Crystal & Symmetry & System & Functional & Remark & Os-rich activation energy for diffusion via equilibrium vacancies [eV] & Al-rich activation energy for diffusion via equilibrium vacancies [eV] \\
\hline
OsAl & Pm$\bar{3}$m & Ga diffusion by exchange with a vacancy, on Os's site, paired with a vacancy of Os, rich limits set by the pure elements or spontaneous vacancies, ignoring other compounds & optB86b-vdW on r2SCAN geometries & the same calculation in r2SCAN missed its lab check; an upper bound; diffusion in real samples may be far faster & 4.08 & 3.34 \\